Relaxed structures from a DFT study of interstitial H in Ga3AlAs4 (P-43m)

They can include metastable forms and reference structures, such as a clean host or a free molecule. Learned potentials proposed many of the starting structures, and made any amorphous part.

A periodic cell (Al12As48Ga36H, charge +1), relaxed in r2SCAN:
97
Lattice="5.6712 11.3425 5.6712 5.6712 5.6712 -11.3425 -5.6712 11.3425 -5.6712" pbc="T T T"
As 4.234 12.772 -12.763
As 1.418 15.594 -12.767
Al -0.003 11.339 -11.335
Ga 2.835 14.182 -11.331
Al 0.048 16.956 -11.282
Al 5.678 17.011 -11.331
Ga 2.868 19.83 -11.334
Al 5.671 22.684 -11.34
As 4.229 9.979 -9.978
As 1.418 12.757 -9.924
As -1.433 15.579 -9.912
As 4.253 15.601 -9.923
As 1.423 18.441 -9.921
As 7.084 18.433 -9.919
As 4.258 21.271 -9.92
As 7.083 24.098 -9.922
Ga 5.987 8.815 -8.805
Ga 2.835 11.364 -8.482
Ga 0.007 14.175 -8.505
Ga 5.678 14.19 -8.507
Ga 2.841 17.014 -8.499
Ga 5.671 19.847 -8.5
Ga 2.83 22.678 -8.503
Ga 8.497 22.68 -8.503
Ga 5.666 25.508 -8.502
H 4.78 7.791 -7.85
As 1.404 9.928 -7.093
As 7.143 9.976 -7.053
As -1.405 12.754 -7.101
As 4.254 12.781 -7.086
As 1.413 15.601 -7.091
As 7.088 15.601 -7.082
As 4.252 18.434 -7.084
As 1.413 21.269 -7.083
As 7.084 21.267 -7.077
As 4.251 24.093 -7.086
As 4.013 6.875 -6.878
Ga -2.84 8.506 -5.662
Al 0 11.353 -5.668
Al 5.647 11.359 -5.67
Ga -2.796 14.195 -5.707
Ga 2.826 14.188 -5.666
Ga 8.497 14.173 -5.67
Al 0.009 17.022 -5.671
Al 5.662 17.011 -5.675
Al 11.316 17.012 -5.682
Ga 2.831 19.847 -5.67
Ga 8.504 19.821 -5.689
Ga 2.827 25.503 -5.672
Ga 2.742 8.547 -5.584
As -1.418 9.934 -4.26
As -4.202 12.731 -4.3
As 1.416 12.761 -4.253
As 7.081 12.751 -4.253
As -1.405 15.604 -4.257
As 4.253 15.597 -4.253
As 7.076 18.432 -4.254
As 4.247 21.27 -4.254
As 1.369 7.074 -4.213
As 4.253 9.928 -4.249
As 9.922 15.59 -4.249
As 1.416 18.435 -4.249
Ga 8.403 16.918 -2.868
Ga 2.84 5.679 -2.823
Ga -0.027 8.521 -2.818
Ga 5.67 8.509 -2.828
Ga -2.808 11.339 -2.812
Ga 2.82 11.339 -2.829
Ga 5.636 14.146 -2.84
Ga 0.013 14.189 -2.835
Ga 2.832 17.012 -2.836
Ga -2.794 17.056 -2.847
Ga 5.654 19.847 -2.836
Ga 0.01 19.863 -2.834
Ga 2.83 22.683 -2.832
As 1.416 4.257 -1.422
As 4.258 7.094 -1.411
As 1.408 9.923 -1.412
As 4.235 12.743 -1.41
As -1.393 12.761 -1.415
As 1.419 15.601 -1.408
As 7.03 15.55 -1.398
As -1.4 18.45 -1.409
As 4.243 18.432 -1.415
As 1.417 21.275 -1.402
Al 0.013 5.714 -0.036
Ga 2.841 8.516 0
Al 5.667 11.341 0.001
Ga 2.83 14.173 0.005
Al 5.644 17.012 0.005
As 1.421 7.1 1.416
As 4.259 9.927 1.418
As 7.083 12.754 1.421
As 4.243 15.595 1.423
Ga 2.829 11.334 2.827
Ga 5.672 14.181 2.829
As 4.252 12.755 4.24

A periodic cell (Al12As48Ga36H, charge -1), relaxed in r2SCAN:
97
Lattice="5.6712 11.3425 5.6712 5.6712 5.6712 -11.3425 -5.6712 11.3425 -5.6712" pbc="T T T"
As 1.401 18.423 -15.591
Ga 2.824 11.343 -14.167
Ga -0.011 14.188 -14.153
As 4.254 18.418 -12.754
As 4.238 24.102 -12.751
As 4.237 12.747 -12.727
As 1.393 15.617 -12.74
Al 5.663 5.672 -11.333
Ga 2.83 8.513 -11.316
Al -0.012 11.343 -11.328
Al 5.648 11.337 -11.311
Ga 2.811 14.182 -11.337
Al -0.029 17.033 -11.34
Al 5.665 17.012 -11.338
Ga 2.831 19.834 -11.346
Al 5.65 22.678 -11.33
As 4.224 9.939 -9.886
As 1.418 12.75 -9.92
As 7.085 12.761 -9.914
As -1.437 15.621 -9.929
As 4.246 15.595 -9.922
As 1.41 18.426 -9.919
As 7.08 18.431 -9.919
As 4.234 21.259 -9.918
As 7.049 24.088 -9.906
Ga 2.827 5.69 -8.493
Ga 5.653 8.499 -8.506
Ga -0.006 14.191 -8.548
Ga 5.663 14.177 -8.501
Ga 2.823 17 -8.497
Ga 8.5 17.017 -8.496
Ga 5.663 19.85 -8.497
Ga 2.824 22.681 -8.494
Ga 0.026 8.573 -8.429
Ga 2.756 11.302 -8.432
As -1.454 12.787 -7.197
As 4.223 7.12 -7.068
As 7.078 9.921 -7.085
As 4.252 12.747 -7.096
As 1.407 15.582 -7.08
As 7.076 15.605 -7.073
As 4.244 18.427 -7.086
As 9.914 18.435 -7.073
As 1.4 21.265 -7.078
As 7.078 21.268 -7.073
As 4.241 24.101 -7.075
As 1.26 10.071 -6.929
Ga 2.822 2.839 -5.661
Al -0.013 5.678 -5.66
Ga 2.757 8.567 -5.699
Al 5.662 11.338 -5.666
Ga -2.801 14.131 -5.664
Ga 2.877 14.189 -5.672
Ga 8.499 14.183 -5.656
Al -0.006 17.014 -5.666
Ga 2.831 19.846 -5.665
Al 5.676 17.041 -5.65
Al -0.329 11.66 -5.348
H -1.301 12.644 -4.38
As 4.249 9.912 -4.259
As -1.412 15.597 -4.258
As 1.416 7.085 -4.25
As -1.459 9.815 -4.214
As 1.522 12.788 -4.224
As 7.078 12.757 -4.247
As 4.263 15.622 -4.246
As 9.914 15.605 -4.239
As 1.41 18.43 -4.246
As 7.07 18.463 -4.219
As 4.252 21.254 -4.249
Ga -2.819 11.329 -2.859
Ga -0.001 14.137 -2.869
Ga 2.812 22.68 -2.871
Ga -0.006 2.853 -2.809
Ga 2.806 5.663 -2.815
Ga -0.008 8.463 -2.814
Ga 5.659 8.5 -2.836
Ga 2.87 11.338 -2.82
Ga 5.665 14.183 -2.828
Ga -2.835 17.001 -2.838
Ga 2.821 17.009 -2.816
Ga -0.003 19.852 -2.819
As 1.4 4.257 -1.375
As 4.244 7.085 -1.411
As 1.409 9.926 -1.422
As 4.255 12.769 -1.393
As 1.388 15.6 -1.406
As 7.078 15.604 -1.408
As 4.25 18.429 -1.42
As 1.419 21.269 -1.404
Ga 2.825 8.509 0.003
Al 5.658 11.345 0.012
Ga 2.819 14.196 0.006
Ga 2.812 19.803 0.01
As 4.245 9.924 1.428
As 7.056 12.769 1.418
As 4.246 15.602 1.428

A periodic cell (Al12As48Ga36H, atomic moments summing to 0.5 μB), relaxed in r2SCAN:
97
Lattice="5.6712 11.3425 5.6712 5.6712 5.6712 -11.3425 -5.6712 11.3425 -5.6712" pbc="T T T"
As 1.417 18.434 -15.594
Ga -0.008 14.185 -14.169
As 1.406 15.604 -12.751
As 4.25 24.102 -12.757
As 4.24 12.756 -12.747
Al 5.669 5.677 -11.336
Ga 2.835 8.511 -11.332
Al -0.003 11.345 -11.34
Al 5.662 11.346 -11.333
Ga 2.827 14.184 -11.337
Al -0.01 17.02 -11.339
Al 5.666 17.019 -11.346
Ga 2.837 19.845 -11.341
Al 5.664 22.685 -11.339
As 4.247 9.935 -9.915
As 1.416 12.758 -9.923
As 7.085 12.761 -9.923
As -1.429 15.606 -9.927
As 4.257 15.599 -9.927
As 1.413 18.429 -9.924
As 7.085 18.429 -9.927
As 4.252 21.268 -9.924
As 7.071 24.097 -9.914
Ga 2.832 5.68 -8.503
Ga 0.005 8.527 -8.488
Ga 5.665 8.507 -8.506
Ga 2.818 11.339 -8.486
Ga 0.005 14.194 -8.524
Ga 5.673 14.181 -8.503
Ga 2.839 17.015 -8.508
Ga 8.506 17.017 -8.504
Ga 5.671 19.849 -8.505
Ga 2.832 22.683 -8.504
Ga 8.499 22.682 -8.502
As 4.246 7.097 -7.08
As 7.089 9.921 -7.089
As -1.438 12.771 -7.142
As 4.257 12.757 -7.088
As 1.417 15.602 -7.089
As 7.086 15.603 -7.083
As 4.253 18.433 -7.085
As 9.923 18.434 -7.081
As 1.409 21.27 -7.084
As 7.082 21.266 -7.081
As 4.248 24.101 -7.085
As 1.372 9.972 -7.044
Al -0.002 5.674 -5.668
Ga 2.816 8.524 -5.677
Al 5.675 11.34 -5.673
Ga -2.834 14.175 -5.679
Ga 2.855 14.193 -5.68
Ga 8.505 14.182 -5.667
Al -0.005 17.01 -5.668
Al 5.673 17.023 -5.667
Ga 2.832 19.849 -5.671
Al -0.07 11.407 -5.603
H -1.129 12.465 -4.587
As 1.417 7.089 -4.256
As 4.255 9.924 -4.261
As 7.086 12.758 -4.254
As -1.418 15.593 -4.253
As 4.259 15.608 -4.25
As 9.922 15.604 -4.251
As 1.413 18.428 -4.255
As 4.255 21.266 -4.256
As -1.432 9.867 -4.24
As 1.468 12.772 -4.24
As 7.081 18.441 -4.246
Ga 2.812 22.671 -2.856
Ga -0.006 2.843 -2.828
Ga 2.826 5.673 -2.828
Ga 0.007 8.484 -2.815
Ga 5.668 8.508 -2.837
Ga -2.835 11.329 -2.843
Ga 2.855 11.331 -2.821
Ga 0.01 14.174 -2.838
Ga 5.671 14.18 -2.836
Ga 2.833 17.016 -2.83
Ga -0.004 19.846 -2.835
As 1.405 4.262 -1.408
As 4.255 7.086 -1.416
As 1.417 9.925 -1.409
As -1.422 12.759 -1.424
As 4.256 12.766 -1.41
As 1.413 15.603 -1.41
As 7.084 15.602 -1.416
As 4.256 18.432 -1.418
As 1.406 21.266 -1.413
Ga 2.838 8.504 0.004
Al 5.665 11.344 0.003
Ga 2.833 14.183 0.005
Ga 8.5 14.179 0
Ga 2.815 19.824 -0.005
As 4.252 9.928 1.419
As 7.074 12.767 1.416
As 4.251 15.603 1.419
Ga 2.834 5.669 2.835

A periodic cell (Al12As48Ga36H, charge +1), relaxed in r2SCAN:
97
Lattice="5.6712 11.3425 5.6712 5.6712 5.6712 -11.3425 -5.6712 11.3425 -5.6712" pbc="T T T"
As 1.365 15.623 -12.818
As 4.247 18.435 -12.76
Ga 2.536 13.87 -11.654
Al 5.671 11.321 -11.319
Al -0.017 17.006 -11.318
Ga 2.835 19.855 -11.338
H 3.526 14.938 -10.534
As 4.255 9.909 -9.923
As 1.36 12.706 -9.904
As -1.442 15.601 -9.926
As 1.413 18.434 -9.93
As 4.249 21.272 -9.925
As 4.469 15.817 -9.69
Ga 2.834 5.673 -8.496
Ga 5.68 8.498 -8.497
Ga 2.858 11.319 -8.503
Ga -2.843 11.355 -8.495
Ga -0.024 14.201 -8.506
Ga 5.668 19.859 -8.505
Ga 2.825 22.68 -8.508
Ga 5.629 25.499 -8.549
Ga 5.748 14.13 -8.421
Ga 2.799 17.106 -8.411
As 4.262 7.085 -7.081
As 1.417 9.929 -7.092
As 7.086 9.93 -7.089
As -1.414 12.768 -7.084
As 4.248 12.755 -7.077
As 1.414 15.596 -7.086
As 7.118 15.616 -7.056
As 1.412 21.269 -7.089
As 7.089 21.268 -7.087
As 4.244 24.098 -7.089
As 4.27 18.475 -7.036
Al 0.005 5.672 -5.675
Ga 2.838 8.506 -5.672
Al -5.668 11.337 -5.671
Al 0.006 11.346 -5.676
Al 5.672 11.332 -5.664
Ga -2.835 14.182 -5.667
Ga 2.833 14.179 -5.66
Ga 8.518 14.164 -5.658
Al -0.006 17.009 -5.663
Ga 8.506 19.838 -5.67
Al 5.624 22.64 -5.679
Al 5.673 17.011 -5.647
Ga 2.814 19.865 -5.642
As 1.415 7.093 -4.26
As -1.421 9.928 -4.276
As 4.251 9.925 -4.255
As -4.256 12.76 -4.259
As 1.412 12.759 -4.255
As 7.08 12.761 -4.258
As -1.421 15.599 -4.251
As 4.247 15.598 -4.251
As 9.911 15.61 -4.262
As 1.406 18.427 -4.252
As 7.088 18.435 -4.248
As 4.231 21.266 -4.23
Ga 0.005 8.527 -2.863
Ga -2.815 11.345 -2.86
Ga 0.003 2.833 -2.832
Ga 2.83 5.682 -2.825
Ga 5.665 8.507 -2.832
Ga 2.841 11.344 -2.84
Ga 0.002 14.179 -2.839
Ga 5.668 14.176 -2.837
Ga -2.833 17.01 -2.832
Ga 2.833 17.015 -2.833
Ga -0.002 19.848 -2.832
Ga 5.669 19.846 -2.832
As -1.387 7.036 -1.474
As 1.413 4.262 -1.416
As 4.258 7.088 -1.412
As 1.421 9.92 -1.423
As 4.26 12.753 -1.419
As 1.415 15.597 -1.421
As 7.084 15.598 -1.421
As -1.417 18.431 -1.417
As 4.256 18.428 -1.417
As 1.414 21.272 -1.42
Ga 2.845 8.508 0.005
Al 5.67 11.338 0.002
Al 0.07 11.409 -0.043
Ga 2.851 14.182 -0.018
Ga 8.494 14.172 -0.003
Al -0.006 17.003 -0.008
Ga 2.832 19.843 -0.013
As 1.417 7.089 1.411
As 4.254 9.928 1.419
As 1.441 12.788 1.425
As 7.081 12.76 1.415
As 4.268 15.587 1.398
As 1.41 18.428 1.4
Ga 2.851 11.346 2.838
Ga 2.821 16.97 2.789
As 4.262 12.762 4.259

A periodic cell (Al12As48Ga36H, charge +1), relaxed in r2SCAN:
97
Lattice="5.6712 11.3425 5.6712 5.6712 5.6712 -11.3425 -5.6712 11.3425 -5.6712" pbc="T T T"
Al 0.003 17.01 -17.007
Ga 0.009 14.186 -14.18
Ga 2.839 22.686 -14.167
As 4.237 12.76 -12.754
As 1.419 15.606 -12.757
Al 0 17.028 -11.357
Ga 2.83 8.511 -11.335
Al 0.008 11.338 -11.339
Al 5.65 11.355 -11.342
Ga 2.833 14.186 -11.332
Al 5.671 17.011 -11.338
Ga 2.846 19.845 -11.348
As -1.398 15.539 -9.979
As 4.253 9.931 -9.924
As 1.415 12.765 -9.925
As 7.081 12.75 -9.924
As 4.258 15.599 -9.923
As 1.421 18.426 -9.93
As 4.26 21.262 -9.931
Ga 0.007 8.504 -8.507
Ga 5.68 8.514 -8.508
Ga -2.833 11.335 -8.504
Ga 2.839 11.347 -8.501
Ga 0.003 14.155 -8.481
Ga 5.667 14.175 -8.499
Ga 2.849 17.017 -8.501
Ga 8.493 17.02 -8.491
Ga 5.675 19.846 -8.504
Ga 0.092 19.93 -8.545
Ga 2.863 22.699 -8.528
Ga 8.498 22.683 -8.509
As 4.261 7.087 -7.104
As 1.422 9.926 -7.088
As 7.092 9.926 -7.085
As -1.408 12.74 -7.08
As 4.258 12.756 -7.082
As 1.425 15.598 -7.094
As 7.087 15.591 -7.088
As 4.265 18.429 -7.085
As 9.909 18.419 -7.068
As 1.464 21.308 -7.078
As 7.088 21.27 -7.09
As 4.279 24.093 -7.105
Ga -2.836 8.504 -5.663
Ga 2.864 8.506 -5.694
Al 0.012 11.328 -5.659
Al 5.678 11.341 -5.671
Ga -2.807 14.153 -5.664
Ga 2.841 14.17 -5.668
Ga 8.512 14.177 -5.671
Al 5.676 17.006 -5.67
Ga 2.862 19.85 -5.669
Ga 2.82 25.47 -5.72
Al 0.094 16.968 -5.58
As 1.365 7.122 -4.305
As 4.252 9.93 -4.254
As -4.255 12.766 -4.257
As 1.416 12.761 -4.256
As 7.09 12.762 -4.26
As 4.254 15.598 -4.257
As 9.925 15.599 -4.254
As 7.084 18.432 -4.259
As -1.419 9.927 -4.25
As -1.419 15.597 -4.246
As 1.454 18.454 -4.219
As 4.263 21.275 -4.249
Ga 2.533 5.372 -3.134
Ga -0.027 8.508 -2.809
Ga -2.834 11.347 -2.833
Ga 2.84 11.35 -2.833
Ga 0.007 14.171 -2.826
Ga 5.668 14.17 -2.843
Ga 2.856 17.005 -2.82
Ga 8.506 17.012 -2.844
Ga 0.004 19.851 -2.812
H 3.684 6.359 -2.099
As 1.367 4.199 -1.393
As 1.417 9.93 -1.424
As -1.41 12.756 -1.416
As 4.258 12.759 -1.415
As 1.42 15.6 -1.418
As 7.086 15.596 -1.43
As -1.413 18.428 -1.411
As 4.252 18.442 -1.419
As 1.423 21.275 -1.409
As 4.493 7.304 -1.192
Al 5.671 11.343 -0.001
Ga 2.831 14.169 -0.002
Al 0.004 17.008 0.001
Al 5.639 16.994 -0.032
Ga 2.791 8.568 0.073
As 4.264 9.95 1.447
As 1.415 12.759 1.414
As 7.085 12.753 1.417
As 4.243 15.595 1.415
As 1.412 18.433 1.414
Ga 5.623 14.132 2.825

A periodic cell (Al12As48Ga36H, charge +1), relaxed in r2SCAN:
97
Lattice="5.6712 11.3425 5.6712 5.6712 5.6712 -11.3425 -5.6712 11.3425 -5.6712" pbc="T T T"
Ga 0.005 14.176 -14.176
As 1.423 15.601 -12.767
Ga 2.839 14.18 -11.354
Al 0.001 17.011 -11.363
Ga 2.859 19.877 -11.369
Al 5.669 11.341 -11.343
Al 5.675 22.687 -11.328
As 1.398 18.486 -9.987
As 4.254 9.927 -9.928
As 1.429 12.753 -9.937
As -1.439 15.614 -9.949
As 4.255 15.595 -9.929
As 7.089 18.428 -9.922
As 4.261 21.27 -9.918
Ga -0.065 14.121 -8.582
Ga 2.868 17.12 -8.613
Ga 2.839 5.674 -8.513
Ga 5.674 8.503 -8.512
Ga 2.819 11.313 -8.507
Ga 5.698 14.197 -8.503
Ga 5.683 19.849 -8.503
Ga 2.848 22.681 -8.495
As 1.213 15.82 -7.328
As 4.256 7.092 -7.095
As 1.415 9.907 -7.092
As 7.105 9.927 -7.115
As 4.311 12.705 -7.109
As -1.417 12.757 -7.08
As 7.108 15.596 -7.085
As 4.257 18.433 -7.085
As 1.419 21.272 -7.087
As 7.094 21.269 -7.09
As 4.266 24.102 -7.082
H 2.247 15.001 -6.514
Al -0.001 5.665 -5.663
Ga -2.833 8.506 -5.665
Ga 2.84 8.497 -5.67
Al -5.668 11.337 -5.668
Al 0.002 11.318 -5.691
Al 5.72 11.302 -5.656
Ga -2.84 14.18 -5.67
Ga 8.522 14.173 -5.663
Al 5.689 17.006 -5.691
Ga 8.509 19.844 -5.674
Ga 2.838 19.854 -5.672
Al 5.675 22.671 -5.674
Ga 2.831 25.509 -5.677
Al -0.056 17.076 -5.624
Ga 3.131 13.882 -5.368
As 1.413 7.091 -4.259
As -1.413 9.931 -4.254
As 4.253 9.927 -4.254
As -4.254 12.762 -4.26
As 9.93 15.599 -4.25
As 7.082 18.429 -4.263
As 4.254 21.27 -4.253
As 1.388 12.716 -4.206
As 7.1 12.757 -4.249
As -1.416 15.593 -4.249
As 4.306 15.624 -4.194
As 1.427 18.436 -4.249
Ga 0.003 2.833 -2.828
Ga -2.835 5.671 -2.835
Ga 2.823 5.673 -2.832
Ga 0.001 8.502 -2.836
Ga 5.675 8.517 -2.833
Ga -2.834 11.346 -2.84
Ga 2.851 11.308 -2.79
Ga 0.002 14.198 -2.804
Ga 5.717 14.159 -2.788
Ga 2.819 17.017 -2.803
Ga 5.664 19.837 -2.843
Ga 0.006 19.85 -2.821
Ga 2.833 22.679 -2.833
As 1.417 4.259 -1.414
As -1.414 7.089 -1.418
As 4.236 7.11 -1.423
As 1.406 9.917 -1.403
As -1.41 12.756 -1.417
As 4.263 12.756 -1.399
As 1.422 15.597 -1.394
As 7.104 15.611 -1.406
As -1.407 18.428 -1.411
As 4.259 18.43 -1.409
As 1.423 21.27 -1.412
Ga 2.831 8.517 0.016
Al 0.007 11.343 0.006
Al 5.68 11.334 0.014
Ga 2.844 14.173 0.018
As 1.413 7.09 1.412
As 4.261 9.925 1.425
As 7.088 12.762 1.421
As 4.257 15.598 1.425
As 1.419 18.435 1.418
Ga 2.842 5.685 2.835
Ga 2.846 11.346 2.838
As 4.262 12.758 4.26

A periodic cell (Al6As24Ga18H, charge +1), relaxed in HSE06 with forces of up to 0.20 eV/Å left:
49
Lattice="-5.6712 -5.6712 5.6712 -5.6712 5.6712 5.6712 -5.6712 0 -11.3425" pbc="T T T"
As -7.324 1.211 -6.911
Ga -8.481 -2.835 -5.723
Al -5.61 -0.051 -5.648
Ga -8.596 2.884 -5.62
As -9.878 -4.298 -4.32
As -7.086 -1.429 -4.272
As -9.959 1.401 -4.251
Ga -11.023 -2.534 -3.158
Ga -8.462 0.036 -2.862
Ga -2.846 -0.021 -2.868
Ga -11.357 2.843 -2.855
H -12.285 -3.561 -2.237
As -9.916 4.245 -1.454
As -9.867 -1.372 -1.406
As -4.26 -1.421 -1.442
As -12.753 1.415 -1.45
As -7.067 1.434 -1.439
Ga -8.473 -2.864 -0.024
Al -11.356 0.015 -0.021
Al -5.672 -0.005 -0.031
Al -0.034 0 -0.038
Ga -8.503 2.829 -0.025
As -9.916 -4.246 1.394
As -12.75 -1.418 1.393
As -7.087 -1.419 1.385
As -9.922 1.409 1.385
As -4.267 1.419 1.39
As -7.091 4.256 1.382
Ga -5.697 -2.865 2.795
Ga -11.328 -2.83 2.813
Ga -2.94 -0.093 2.775
Ga -14.146 -0.007 2.835
Ga -8.507 -0.01 2.802
Ga -11.329 2.825 2.81
Ga -5.686 2.842 2.798
As -7.104 -4.271 4.212
As -4.31 -1.464 4.245
As -9.917 -1.418 4.231
As -12.732 1.408 4.229
As -7.102 1.432 4.205
Ga -8.513 -2.867 5.625
Al -11.332 -0.012 5.65
Al -5.691 0.034 5.61
Ga -8.515 2.83 5.64
As -7.123 -1.376 7.017
As -9.925 1.409 7.061
As -7.096 4.249 7.062
Ga -8.519 0.014 8.5
As -9.945 -1.411 9.897

A periodic cell (Al6As24Ga18H, net moment 1 μB), relaxed in HSE06 with forces of up to 0.13 eV/Å left:
49
Lattice="-5.6712 -5.6712 5.6712 -5.6712 5.6712 5.6712 -5.6712 0 -11.3425" pbc="T T T"
As -7.098 1.4 -7.109
Ga -8.514 -2.855 -5.688
Al -5.696 -0.008 -5.673
Ga -8.534 2.798 -5.697
As -9.939 -4.259 -4.262
As -7.109 -1.428 -4.26
As -9.942 1.394 -4.262
As -4.261 1.398 -4.267
Ga -11.346 2.841 -2.867
Ga -11.347 -2.834 -2.834
Ga -8.537 -0.027 -2.83
Ga -2.848 -0.017 -2.844
Ga -5.674 2.798 -2.835
As -12.789 1.421 -1.483
As -7.113 -4.258 -1.432
As -9.987 -1.387 -1.383
As -4.276 -1.419 -1.424
As -7.106 1.394 -1.424
As -9.948 4.249 -1.422
Ga -8.539 -2.836 -0.021
Al -5.688 -0.008 -0.002
Al -0.017 0.005 -0.011
Ga -8.507 2.838 -0.023
Al -11.435 0.062 0.064
H -12.51 1.137 1.101
As -12.788 -1.483 1.419
As -7.1 -1.437 1.401
As -1.433 -1.42 1.393
As -9.894 1.42 1.421
As -4.268 1.407 1.407
As -7.095 4.251 1.406
Ga -5.679 -2.841 2.826
Ga -14.187 -0.016 2.813
Ga -8.502 -0.026 2.833
Ga -2.851 -0.015 2.821
Ga -11.353 2.819 2.819
Ga -5.682 2.828 2.823
As -7.103 -4.26 4.236
As -9.945 -1.424 4.243
As -4.269 -1.421 4.247
As -7.098 1.41 4.245
As -4.273 4.248 4.249
Ga -8.525 -2.849 5.654
Al -11.364 0.001 5.654
Al -5.691 -0.01 5.66
Ga -8.523 2.831 5.651
As -7.1 -1.437 7.07
As -9.943 1.413 7.069
Ga -8.535 -0.029 8.471

A periodic cell (Al6As24Ga18H, charge -1), relaxed in HSE06 with forces of up to 0.23 eV/Å left:
49
Lattice="-5.6712 -5.6712 5.6712 -5.6712 5.6712 5.6712 -5.6712 0 -11.3425" pbc="T T T"
As -9.921 -1.443 -7.091
As -7.077 1.397 -7.13
Ga -8.456 -2.909 -5.684
Al -5.697 -0.024 -5.677
Ga -8.524 2.76 -5.697
As -9.935 -4.266 -4.263
As -7.113 -1.423 -4.254
As -9.934 1.366 -4.259
As -4.244 1.389 -4.29
Ga -2.846 -0.024 -2.853
Ga -11.337 2.84 -2.894
Ga -11.292 -2.804 -2.803
Ga -8.579 -0.08 -2.786
Ga -5.673 2.76 -2.847
As -12.787 1.423 -1.566
As -7.125 -4.262 -1.439
As -4.283 -1.429 -1.443
As -7.102 1.366 -1.429
As -9.945 4.236 -1.423
As -10.088 -1.3 -1.28
Ga -8.574 -2.807 -0.071
Al -5.676 -0.021 -0.006
Ga -8.48 2.834 -0.03
Al -11.671 0.302 0.295
H -12.667 1.303 1.273
As -12.797 -1.55 1.427
As -7.093 -1.457 1.383
As -9.82 1.426 1.427
As -4.256 1.404 1.4
As -7.072 4.257 1.397
Ga -5.665 -2.839 2.815
Ga -14.168 -0.04 2.79
Ga -8.468 -0.031 2.826
Ga -2.847 -0.024 2.822
Ga -11.357 2.775 2.774
Ga -5.668 2.828 2.822
As -7.089 -4.267 4.222
As -9.938 -1.435 4.221
As -7.078 1.403 4.25
As -4.245 4.243 4.239
Ga -8.513 -2.853 5.641
Al -11.361 0.004 5.628
Ga -8.519 2.839 5.632
Al -5.672 -0.028 5.654
As -9.944 1.41 7.038
As -7.098 4.259 7.043
As -7.082 -1.458 7.063
Ga -8.526 -0.028 8.431
Al -11.343 0.004 11.319

A periodic cell (Al6As24Ga18H, charge +1), relaxed in DD-RSH-CAM with forces of up to 0.35 eV/Å left:
49
Lattice="-5.6712 -5.6712 5.6712 -5.6712 5.6712 5.6712 -5.6712 0 -11.3425" pbc="T T T"
As -7.314 1.214 -6.914
Ga -8.484 -2.837 -5.721
Al -5.607 -0.048 -5.651
Ga -8.594 2.885 -5.622
As -9.884 -4.305 -4.319
As -7.084 -1.424 -4.277
As -9.96 1.396 -4.255
Ga -11.026 -2.538 -3.155
Ga -8.463 0.033 -2.858
Ga -2.847 -0.021 -2.868
Ga -11.356 2.842 -2.856
H -12.289 -3.564 -2.238
As -9.918 4.247 -1.453
As -9.872 -1.372 -1.398
As -4.264 -1.418 -1.44
As -12.75 1.413 -1.447
As -7.065 1.432 -1.436
Ga -8.471 -2.865 -0.024
Al -11.356 0.016 -0.021
Al -5.671 -0.004 -0.03
Al -0.035 0 -0.04
Ga -8.504 2.829 -0.025
As -9.918 -4.246 1.392
As -12.746 -1.416 1.39
As -7.084 -1.416 1.382
As -9.925 1.407 1.383
As -4.27 1.417 1.389
As -7.089 4.259 1.378
Ga -5.696 -2.864 2.794
Ga -11.328 -2.829 2.814
Ga -2.938 -0.092 2.774
Ga -14.144 -0.008 2.835
Ga -8.507 -0.01 2.802
Ga -11.329 2.827 2.808
Ga -5.687 2.843 2.798
As -7.102 -4.274 4.213
As -4.312 -1.461 4.25
As -9.918 -1.415 4.234
As -12.728 1.406 4.231
As -7.1 1.43 4.207
Ga -8.513 -2.868 5.624
Al -11.332 -0.012 5.65
Al -5.693 0.034 5.611
Ga -8.515 2.831 5.64
As -7.124 -1.375 7.016
As -9.927 1.407 7.058
As -7.092 4.252 7.059
Ga -8.52 0.013 8.501
As -9.948 -1.409 9.899

A periodic cell (Al6As24Ga18H, net moment 1 μB), relaxed in DD-RSH-CAM:
49
Lattice="-5.6712 -5.6712 5.6712 -5.6712 5.6712 5.6712 -5.6712 0 -11.3425" pbc="T T T"
As -7.097 1.398 -7.105
Ga -8.522 -2.847 -5.693
Al -5.698 -0.011 -5.673
Ga -8.533 2.804 -5.697
As -9.941 -4.26 -4.265
As -7.109 -1.428 -4.261
As -9.945 1.395 -4.267
As -4.267 1.397 -4.272
Ga -11.346 2.839 -2.863
Ga -11.351 -2.835 -2.836
Ga -8.536 -0.022 -2.83
Ga -2.847 -0.013 -2.848
Ga -5.673 2.804 -2.837
As -12.787 1.418 -1.472
As -7.11 -4.261 -1.433
As -9.978 -1.395 -1.391
As -4.271 -1.415 -1.421
As -7.099 1.395 -1.421
As -9.953 4.25 -1.417
Ga -8.536 -2.837 -0.019
Al -11.418 0.049 0.05
Al -5.685 -0.009 -0.002
Al -0.015 0.002 -0.01
Ga -8.51 2.836 -0.023
H -12.509 1.13 1.097
As -12.784 -1.472 1.415
As -7.098 -1.431 1.4
As -9.901 1.417 1.42
As -4.271 1.407 1.405
As -7.094 4.251 1.401
Ga -5.683 -2.844 2.823
Ga -14.193 -0.019 2.818
Ga -8.507 -0.026 2.835
Ga -2.852 -0.014 2.82
Ga -11.35 2.825 2.824
Ga -5.686 2.827 2.824
As -7.099 -4.266 4.241
As -4.279 -1.417 4.243
As -7.098 1.407 4.248
As -9.949 -1.423 4.251
As -4.276 4.249 4.25
Ga -8.523 -2.849 5.656
Al -11.365 0.002 5.655
Al -5.692 -0.009 5.66
Ga -8.522 2.83 5.655
As -7.099 -1.432 7.069
As -9.944 1.407 7.067
As -7.099 4.253 7.065
Ga -8.534 -0.028 8.477
